HSE06@PBE gives the NaSi2N3 (110) surface (Cmc21, no. 36) (14.3 Å thick) a computed minimum direct energy gap of 4.500 eV.

DFT (PBE) gives a film with its surfaces parallel to the (111) planes of Cs2GeCl6 (t ≈ 11 Å, outermost Cs atoms replaced with Cu) a computed minimum direct energy gap of 0.157 eV.

HSE06@PBE gives a 2D sheet of B2CSe (R3m, no. 160) (2L) a computed minimum direct energy gap of 3.558 eV.

DFT (PBE) gives the GeSiO4 (100) surface (P-421m, no. 113) (8.7 Å thick) a computed minimum direct energy gap of 2.771 eV.

DFT (PBEsol) predicts that the SiGe3 (010) surface (Imm2, no. 44) (H-capped slab of thickness 6.5 Å) has a computed minimum direct energy gap of 0.794 eV.

RPBE gives a sheet of MoSeTe (P-3m1) (3 layers) a computed minimum direct energy gap of 1.255 eV.

HSEsol predicts that the rocksalt PbS (110) surface (8.3 Å thick) has a computed minimum direct energy gap of 1.940 eV. In experiments on bulk PbS (rocksalt, Fm-3m), the smallest direct gap is 0.41 eV (300 K).

rSCAN predicts that the InCl (001) surface (Cmcm, no. 63) (6.7 Å thick) has a computed minimum direct energy gap of 2.375 eV.